* splitting of Al(CH3)Cl2* into AlCl2* + CH3* on the mixed aluminum/cobalt-terminated CoAl(110) surface: rev-vdW-DF2 (remark: this method puts whole depositions too far uphill) surface reaction energy ΔE, each adsorbate in its own cell -0.36 eV
* reaction Ti(CH3C(CH3)O)* → Ti* + CH3C(CH3)O* on Si-terminated C54-TiSi2(111): RPBE//rev-vdW-DF2 (remark: the barrier may be too low, as DFT didn't follow the whole path) reaction barrier measured from the adsorbed reactant 1.60 eV
* Si(100)-(2×1):Cl with one Cl on each dimer atom, etch step (*Si)2SiCl2 + Cl(g) → (*Si)SiCl3 + *Si• (Cl• breaking the Si-Si back bond; once the site has reacted with 1 Cl2), lateral cell area of 1.18 nm²: HSE06-D3(BJ)//r2SCAN+rVV10 with a ωB97M-V cluster correction (remark: r2SCAN+rVV10 missed its lab check on barriers; includes the strain of a crowded layer; semilocal DFT tends to lower or remove radicals' barriers; the path was followed in a higher electronic state; the saddle may be that of another motion) activation barrier relative to the adsorbed state 0.01 eV, activation barrier in the reverse direction 2.46 eV
* amorphous InGaZnO_x (In/Ga/Zn molar ratio 4/2/3), O atom (bonded to 1 In, 1 Ga and 1 Zn at 1.85 to 2.19 Å), no defects, quench #3: HSE06 on r2SCAN geometries (remark: such values missed their lab check; a learned potential made the glass) C_Q(¹⁷O) 5.89 MHz
* non-crystalline In-Ga oxide of metal composition In:Ga = 2:1, Ga atom (bonded to 6 O; 3.63 Å from the defect) at an O vacancy holding one H (charge +1; as H on metal; the missing O was bonded to 2 In and 1 Ga; nearest metals In at 2.0 Å, In at 2.1 Å, Ga at 2.8 Å, In at 3.1 Å and Ga at 3.2 Å): r2SCAN (remark: such values missed their lab check; a learned potential made the glass; includes a lasting rearrangement of the glass) ⁷¹Ga QCC (C_Q) 24.0 MHz, asymmetry parameter η of the electric field gradient tensor 0.64
* silanol-terminated alpha-cristobalite SiO2 (101) surface, 4.9 OH nm⁻², all single silanols, etch step (*O)SiF3 + HF(g) → *OH + SiF4(g) (HF breaking the last Si-O back bond, with a neighbouring group of the surface as the proton's relay; once the site has reacted with 2 HF), lateral cell area of 1.63 nm²: transition-state theory on ωB97M-V//r2SCAN+rVV10 with a CCSD(T) cluster correction (remark: r2SCAN+rVV10 missed its lab check on barriers) log10 of the rate per vacant site in s⁻¹ for barrier crossing from the gas phase, 1 Torr and 25 °C -21.5, log10 of the rate per vacant site in s⁻¹ for barrier crossing from the gas phase, 1 Torr and 250 °C -12.1, log10 of the rate per vacant site in s⁻¹ for barrier crossing from the gas phase, 1 Torr and 600 °C -7.1, log10 of the rate coefficient in s⁻¹ for crossing the activation barrier from the adsorbed state, 25 °C -21.3, log10 of the rate coefficient in s⁻¹ for crossing the activation barrier from the adsorbed state, 250 °C -7.8, log10 of the rate coefficient in s⁻¹ for crossing the activation barrier from the adsorbed state, 600 °C -0.6
* gaseous Ni(PF3)⁺, doublet, cation of: (trifluorophosphine)nickel: ωB97X-D3(BJ) charge on the Ni atom from Hirshfeld population analysis (HPA) 0.60 e, Hirshfeld partial charge on PF₃ 0.40 e, Hirshfeld ρ_s(Ni) 0.98, Hirshfeld spin population on the trifluorophosphine ligand 0.02
* monoclinic (P21/c) HfO2 with Sn on 18.8% of the cation sites, stress-free, one quasi-random Hf26Sn6O64 cell: HSE06 on r2SCAN+rVV10 geometries (remark: not checked against measurements) relative energy with respect to the ferroelectric Pca2_1 phase -59.0 meV per formula unit
* amorphous InGaZnO4 (cooled at 3 K/ps), O atom (neighbours Ga at 1.90 Å (which has 4 O), Ga at 2.06 Å (5 O), In at 2.17 Å (5 O), In at 2.27 Å (5 O); 3.26 Å from the defect) at an O vacancy (charge +2; the missing O was bonded to 1 In, 1 Ga and 2 Zn; nearest metals Zn at 2.1 Å, Zn at 2.2 Å, Ga at 2.2 Å, In at 2.3 Å and Ga at 2.9 Å): HSE06 ΔSCF on r2SCAN geometries (remark: not checked against measurements; a learned potential made the glass; without the cell's charged background, about 0.2 eV higher per unit of positive charge) O 1s XPS binding energy shift vs. the mean over O atoms in the defect-free film 0.54 eV
* gaseous CoCl2(NMe3)⁺, quintet, in loosely held pieces, cation of: dichloro(trimethylamine)cobalt: r2SCAN-D4//ωB97X-D3(BJ) (remark: the triplet is spin-contaminated, so the true gap may differ much; a ground state's spin is unsure) ΔE_elec(triplet − quintet) -0.19 eV
* Ga-substituted polar orthorhombic Hf0.5Zr0.5O2 with Ga on 12.5% of cation sites and 3.12% of the O sites vacant to compensate it, (001) film, biaxial strain ε = 0%, one quasi-random cation arrangement in a Hf14Zr14Ga4O62 cell: HSE06 on r2SCAN+rVV10 geometries (remark: not checked against measurements) calculated band gap (counting any defect levels) 5.44 eV
* amorphous InGaZnO_x (In/Ga/Zn molar ratio 3/2/1), O atom (bonded to 2 In, 1 Ga and 1 Zn; 3.90 Å from the defect) at an O vacancy (charge +2; the missing O was bonded to 3 In and 1 Ga; nearest metals In at 2.1 Å, In at 2.5 Å, In at 2.5 Å, Ga at 2.8 Å and Ga at 3.7 Å): LAK on r2SCAN geometries (remark: such values missed their lab check; a learned potential made the glass) C_Q(¹⁷O) -2.69 MHz
* reaction Ru(acac)2* → Ru(CH3C(O)CC(CH3)O)(acac)* + H* on Al-terminated RuAl(100), acac: acetylacetonate: optB88-vdW//rev-vdW-DF2 (remark: this method puts whole depositions too far uphill) surface reaction energy ΔE, each adsorbate in its own cell -0.09 eV
* gaseous InMe(hfac)⁻, singlet, anion of: (hexafluoroacetylacetonato)(methyl)indium: PBE0-D3(BJ)//ωB97X-D3(BJ) relative electronic energy of the triplet (singlet = 0) 0.45 eV
* an isolated pair of neutral H and Pt atoms, lowest electronic state found, spin-unrestricted: scalar-relativistic r2SCAN N↑ − N↓ at 1.3 Å separation 1
* ZrPtGe (No. 62), DFT-r2SCAN optimised structure, b_0 < a_0 < c_0: LAK (remark: its Fermi surface is small, so slight doping could change this greatly) Sharvin conductance per unit area through the (111) plane 0.0475 ×10¹⁵ S/m²